1. cubic cadmium sulfide (110)/orthorhombic nickel ferrite (100) [spinel (110)]: r²SCAN+rVV10 ideal work of separation (W_sep) 1.22 J m⁻², shortest interatomic distance across the interface 2.32 angstrom, interfacial dipole shift -0.17 eV
2. Fddd Sc2S3(001) on F-43m SiC(110): r²SCAN+rVV10 ideal work of separation (W_sep) 1.08 J m⁻², shortest interatomic distance across the interface 2.15 angstrom, interfacial dipole shift -0.97 eV
3. orthorhombic hafnium monosilicide (210)/ferroelectric orthorhombic hafnium oxide (100): r²SCAN+rVV10 (remark: this method failed a lab check: work of separation) ideal work of separation (W_sep) 1.80 J m⁻²
4. tetragonal tin monoxide (001)/orthorhombic tantalum(V) nitride (110): r²SCAN+rVV10 ideal work of separation (W_sep) 0.57 J m⁻², shortest interatomic distance across the interface 2.36 angstrom, interfacial dipole shift -0.15 eV
5. cubic zirconia (110)/tetragonal CdZnTe₂ (112) [zincblende (110)]: r²SCAN+rVV10 ideal work of separation (W_sep) 0.74 J m⁻², shortest interatomic distance across the interface 1.88 angstrom, interfacial dipole shift -1.82 eV
6. Fd-3m LaRh2(110) on F-43m SiC(110): r²SCAN+rVV10 (remark: this method failed a lab check: work of separation) ideal work of separation (W_sep) 3.51 J m⁻²
7. cubic lithium bromide (100)/zircon-type hafnium silicate (101): r²SCAN+rVV10 ideal work of separation (W_sep) 0.96 J m⁻², shortest interatomic distance across the interface 1.83 angstrom, interfacial dipole shift 1.14 eV
8. cubic calcium oxide (100)/hexagonal sodium arsenide (0001): r²SCAN+rVV10 ideal work of separation (W_sep) 0.50 J m⁻², shortest interatomic distance across the interface 2.23 angstrom, interfacial dipole shift 0.04 eV
9. cubic yttrium phosphide (100)/hexagonal Ba₄Ta₂O₉ (101̄0): r²SCAN+rVV10 (remark: this method failed a lab check: work of separation) ideal work of separation (W_sep) 0.52 J m⁻²
10. Pm-3m SrHg(100) on P63/mmc Ru2B3(10-12): r²SCAN+rVV10 ideal work of separation (W_sep) 2.33 J m⁻², shortest interatomic distance across the interface 2.80 angstrom, CPD -2.08 eV
11. bcc molybdenum (111)/β-ZrMo₂O₈ (201̄): r²SCAN+rVV10 (remark: this method failed a lab check: work of separation) ideal work of separation (W_sep) 2.38 J m⁻²
12. tantalum (110) deposited on TaN-terminated ditantalum nitride (101̄1): r²SCAN+rVV10 separation work 3.71 J m⁻², work of adhesion (lesser of the work of separation and twice the metal surface energy) 3.71 J m⁻², Young–Dupré contact angle 73 deg, equilibrium interface separation deq 1.75 angstrom
13. I-42d SiO2(110) on Pca21 HfO2(100): r²SCAN+rVV10 ideal work of separation (W_sep) 3.22 J m⁻², shortest interatomic distance across the interface 1.64 angstrom, interfacial dipole shift 1.32 eV
14. gold (001) deposited on rhenium diboride (101̄0): r²SCAN+rVV10 separation work 3.26 J m⁻², work of adhesion (lesser of the work of separation and twice the metal surface energy) 2.79 J m⁻², Young–Dupré contact angle 0 deg, equilibrium interface separation deq 2.05 angstrom
15. c-BN (110)/monoclinic copper germanium sulfide (010): r²SCAN+rVV10 ideal work of separation (W_sep) 1.02 J m⁻², shortest interatomic distance across the interface 1.98 angstrom, interfacial dipole shift 0.05 eV
16. P-1 HfZrO4(001) [baddeleyite (001)] on Pnma Sr2Si(001): r²SCAN+rVV10 ideal work of separation (W_sep) 1.23 J m⁻², shortest interatomic distance across the interface 1.86 angstrom, interfacial dipole shift 1.35 eV